Cs2PbGeBr6 in #87
functional: DFT (PBE)
CBM effective mass: 0.20 m0

Hf2S in P63/mmc, neutral S vacancy, 24-atom cell
functional: DFT (PBE)
mean radial displacement of the defect's first coordination shell (positive outward): -0.082 angstrom
largest displacement magnitude among host-lattice atoms: 0.084 angstrom

ordered AgBr0.75Cl0.25 in #221, neutral vacancy on the Br sublattice, 32 atoms/cell
functional: r2SCAN meta-GGA
theoretical largest spacing between adjacent energy levels near the Fermi level: 1.558 eV
theoretical HOMO-LUMO gap: 0.000 eV

TaMo3 in #166, neutral Ta on the Mo site, 32 atoms/cell
functional: optB88-vdW
near-Fermi-level density of states (DOS, window half-width ≈ 0.4 eV): 0.526 states/eV per atom

NbWSe4 in #164, P replacing Se (site 4 of 4), 1/24 substitution
functional: PBE+D3(BJ)
unit-cell parameter a: 3.343 angstrom
length of lattice vector c: 25.25 angstrom
mean dopant–neighbour distance over the 3 closest atoms: 2.436 angstrom
relative change in mean atomic volume: -0.432 %

L12 PtNi3 (111) surface in #221, 4.2 Å slab
functional: DFT-LDA
remark: doubtful: it includes the strain energy of another functional's geometry
surface energy σ: 2.31 J/m²

Hf4ZrCN4 in #8, neutral vacancy on the Hf sublattice (site 2 of 4), 30 atoms/cell
functional: DFT (PBEsol)
near-Fermi-level density of states (DOS, window half-width ≈ 0.4 eV): 0.237 states/eV per atom

ordered FeZn0.5Hg0.5Sb2 in #164, neutral Zn on the Sb site (site 3 of 4), relative to the pure elements, supercell of 48 atoms
functional: BLYP
remark: doubtful: it includes the strain energy of another functional's geometry
defect formation energy: -0.39 eV

zinc-blende InSb (110) surface, 13.8 Å slab
functional: HSE06 hybrid DFT
IP: 4.89 eV
experimental value: ionisation energy = 4.77 eV (single crystal, (110) face, photoelectric threshold)

ordered Cd0.25Zn0.75O (11-20) surface in #156, 4.9 Å slab
functional: DFT (PBEsol)
mean nearest-neighbor separation: 1.920 angstrom
film thickness measured between the outermost atomic centers: 3.690 angstrom
separation of the closest pair of atoms: 1.853 angstrom

PbTi3 in #194
functional: DFT-LDA
near-Fermi-level density of states (DOS, window half-width ≈ 0.2 eV): 1.091 states/eV per atom

InAlS3 (11-20) surface in #161, 12.7 Å slab
functional: DFT (PBE)
EA: 4.92 eV